First-principles data

Formula  Case  Method  Remark  Energetically favored charge state with EF at the top of the valence band of monolayer MoS2 [e]  q_stable (EF = E_CBM of monolayer MoS2) [e]
S vacancy near the interface of amorphous Al2O3 on one-layer MoS2  1.5 Å into the 2D MoS2 monolayer from interface 1, 3 Mo nearest neighbours  r2SCAN+rVV10  one site in one model; shallow levels aren't counted; a broken-symmetry spin state  0.00  -1
Mo_Si near the amorphous SiO2/MoS2 monolayer heterointerface  at a depth of 3.1 Å in amorphous SiO2 from interface 2, 4-fold coordinated by O  TASK  one site in one model; shallow levels aren't counted; includes a wider rearrangement of the stack  1  0.00
S on O's site near the interface of amorphous HfO2 on monolayer MoS2  6.0 Å into the amorphous HfO2 from interface 1, at a site bonded to 3 Hf  HSE06+D3(BJ)  one site in one model; shallow levels aren't counted  2  0.00